interstitial O near the interface of amorphous ZrO2 on amorphous SiO2, 0.8 Å into the amorphous ZrO2 from interface 1, bonded to 2 O at charge +2, bonded to 3 Zr at charge -2 | hybrid DFT (HSE06) (remark: one site in one model; shallow levels aren't counted; the defect moves or rebonds away from this site; its depth differs with its charge) | preferred charge state for a Fermi level at the valence band top of amorphous ZrO₂ 2 e | most stable charge state when EF lies at the CBM of a-ZrO₂ -2 e